First-principles data

With r²SCAN+rVV10, we obtain for LiHg2GaCl4 (space group No. 70) a Li-site Vzz of -0.044 ×10²¹ V/m², a Li quadrupolar asymmetry parameter ηQ of 0.43, a Li quadrupolar coupling magnitude of 0.042 MHz, a highest ν_NQR(Li) of 0.022 MHz, a Ga-site Vzz of -3.08 ×10²¹ V/m² and a Ga quadrupolar asymmetry parameter ηQ of 0.69.

With r2SCAN meta-GGA, we obtain for NbNiCu (space group No. 187) a Nb-site Vzz of 6.29 ×10²¹ V/m², a Nb quadrupolar asymmetry parameter ηQ of 0.00, a Nb quadrupolar coupling magnitude of 48.7 MHz, a highest ν_NQR(Nb) of 8.11 MHz, a Ni-site Vzz of 1.15 ×10²¹ V/m² and a Ni quadrupolar asymmetry parameter ηQ of 0.00.